Computed values

Crystal & Symmetry & System & Functional & Remark & Surface energy [J/m2] \\
\hline
Lu$_{3}$C$_{2}$(0001) surface & P$\bar{3}$m1, No. 164 & - & r2SCAN+D4 & - & 0.7 \\
ScMo$_{2}$C$_{2}$H(001) surface & Imm2, No. 44 & - & r²SCAN & - & 1.8 \\
Cu$_{3}$Ag$_{3}$P$_{2}$S$_{8}$(010) surface & P1, No. 1 & - & r²SCAN & - & 0.2 \\
Mo$_{3}$V$_{2}$H(107) surface & I$\bar{4}$m2, No. 119 & - & r²SCAN & - & 2.9 \\
HgMg$_{2}$Te$_{3}$(101) surface & Cc, No. 9 & - & r2SCAN+rVV10 & - & 0.4 \\
ZnCdBr$_{4}$(110) surface & I4$_{1}$cd, No. 110 & - & r²SCAN & perhaps lowered by a distortion & 0.2 \\
Mg$_{2}$SrO$_{3}$(010) surface & Immm, No. 71 & - & r²SCAN & - & 1.1 \\
Tc$_{2}$MoSi(110) surface & P4/mmm, No. 123 & - & GGA-PBEsol & - & 2.4 \\
SnGa$_{2}$MoTa$_{8}$(110) surface & C2/c, No. 15 & - & r²SCAN & - & 2.1 \\
stannite Ag2ZnSiSe4 & I-42m & (101) surface & r²SCAN & - & 0.3 \\
Be$_{3}$CoCr$_{3}$B$_{2}$(10$\bar{1}$0) surface & P$\bar{6}$2m, No. 189 & - & GGA-PBEsol & - & 3.2 \\
Ga$_{16}$Au$_{9}$Cs(001) surface & P4/mmm, No. 123 & another cut of the same face & r2SCAN+rVV10 & - & 0.6 \\
TiGa$_{2}$SrN$_{4}$(0001) surface & P3$_{1}$21, No. 152 & another cut of the same face & r²SCAN & may be polar & 2.0 \\
LuLiO$_{2}$(100) surface & I4$_{1}$/amd, No. 141 & - & r²SCAN & - & 1.0 \\
SiPF$_{7}$(011) surface & P1, No. 1 & - & r2SCAN+rVV10 & - & 0.1 \\
Cs$_{2}$Ge$_{2}$Te$_{5}$(11$\bar{1}$) surface & C2/c, No. 15 & - & r2SCAN+rVV10 & - & 0.2 \\
Ag2ZnSnS4 & I-42m & (110) surface & r²SCAN & - & 0.5 \\
UPb$_{2}$BaRb$_{2}$O$_{9}$(10$\bar{1}$0) surface & P$\bar{3}$c1, No. 165 & - & r²SCAN & - & 0.7 \\
AlGa$_{2}$Li$_{4}$(10$\bar{1}$1) surface & R$\bar{3}$m, No. 166 & - & r²SCAN & - & 0.5 \\
Sm2Zr2O7 & Fd-3m & (111) surface & r²SCAN & - & 1.1 \\
Sc2NS & P63/mmc & (10-10) surface & r²SCAN & - & 1.2 \\
AlRu$_{2}$Si(210) surface & Fm$\bar{3}$m, No. 225 & - & r²SCAN & - & 2.6 \\
Bi$_{2}$SbAs(10$\bar{1}$7) surface & R3m, No. 160 & - & r2SCAN+rVV10 & - & 0.5 \\
TiYSi(001) surface & P4/nmm, No. 129 & - & r2SCAN+rVV10 & - & 1.0 \\